compound  system  functional  remark  integrated spin density summed over all Ge sites [electrons]  integrated spin density summed over all O sites [electrons]  integrated spin density summed over all Y sites [electrons]
quartz-type GeO₂  Y_Ge, q = +1, S = 1, approximate C1 symmetry  hybrid DFT (HSE06)  a lower, rearranged state exists; the ground state is unsure  -0.01  2.02  -0.01